- α-cristobalite SiO₂(101) surface with 4.9 single silanol groups per nm², O atom (in Cl3HOW; bonded to H and W) of the adsorbed product of the step O-WCl4* + H2O → O-WCl3(OH)* + HCl (earlier: WCl5 binds at O-H and loses Cl as HCl), at a coverage of 0.61/nm²: r²SCAN on r²SCAN+rVV10 geometries (remark: the product may have lower forms) initial-state Bader charge of O (no core hole) -1.11 e
- monoclinic HfO₂(1̄11) hydroxylated to 2.3 bridged and 2.3 terminal OH groups/nm², O atom (in Cl2HHfO; bonded to H and Hf, and to Hf of the surface) of the adsorbed product of the step O-HfCl3* + H2O → O-HfCl2(OH)* + HCl (earlier: HfCl4 binds at O-H and loses Cl as HCl), at a coverage of 0.76/nm²: r²SCAN on r²SCAN+rVV10 geometries (remark: the product may have lower forms) initial-state Bader charge of O (no core hole) -1.30 e, Bader charge on O in the core-hole state, including the charge of the hole -0.84 e, adsorbate Bader electron gain in the core-hole state (overstates charge transfer) 0.25
- amorphous InGaZnO4 with 6.9 OH per nm², surface O atom (bonded to Ga and In, and to Zn of the adsorbate; 0.4 Å below the adsorbate-free surface's top heavy atom) beside the adsorbed product of the step O-H* + ZnEt2 → O-ZnEt* + C2H6, coverage 0.86 per nm²: r²SCAN on r²SCAN+rVV10 geometries (remark: one small patch, and a learned potential made the glass; the surface is metastable, as it has a lower form; the product may have lower forms) initial-state Bader charge of O (no core hole) -1.27 e, Bader charge on O in the core-hole state, including the charge of the hole -0.78 e
- hydroxylated (0001) surface of α-Al₂O₃ with a bridging OH density of 15.3 nm⁻², surface O atom (bonded to H and 2 Al, and to Zr of the adsorbate; 0.1 Å above the adsorbate-free surface's top heavy atom) beside the adsorbed product of the step O-H* + O-ZrCl3* → (O)2ZrCl2* + HCl (earlier: ZrCl4 binds at O-H and loses Cl as HCl), at a coverage of 0.73/nm²: r²SCAN on r²SCAN+rVV10 geometries (remark: the product may have lower forms) initial-state Bader charge of O (no core hole) -1.47 e, Bader charge on O in the core-hole state, including the charge of the hole -0.92 e
- bare, unpassivated (1̄11) surface of the monoclinic polymorph of ZrO₂, O atom (bonded to H and C, and to Zr of the surface; donating an H bond to O) of intact adsorbed hexafluoroacetylacetone (enol), at a coverage of 0.75/nm²: r²SCAN on r²SCAN+rVV10 geometries (remark: at best metastable, as a reacted form is lower) initial-state Bader charge of O (no core hole) -1.22 e, Bader charge on O in the core-hole state, including the charge of the hole -0.78 e, adsorbate Bader electron gain in the core-hole state (overstates charge transfer) 0.25
- β-Ga2O3 [C2/m], vacancy of O next to interstitial H, charge +1, on the O site with 3 Ga at 1.84 to 1.94 Å: DFT-r2SCAN (remark: the H fills the vacancy) O Bader charge (one atom, 3.1 Å from the defect center) -1.30 e, O Bader charge (one atom, 4.1 Å from the defect center) -1.31 e
- Si2N2O [Cmc21], Sb on Si's site, charge +1: DFT-r2SCAN O Bader charge (one atom, 1.9 Å from the defect center) -1.40 e, ⟨q_Bader⟩ over 3 N atoms at 1.9 Å from the defect centre -2.00 e, ⟨q_Bader⟩ over 5 Si atoms at 3.1 Å from the defect centre 3.13 e, ⟨q_Bader⟩ over 2 N atoms at 3.2 Å from the defect centre -2.31 e, Si Bader charge (one atom, 3.2 Å from the defect center) 3.13 e, Si Bader charge (one atom, 3.3 Å from the defect center) 3.12 e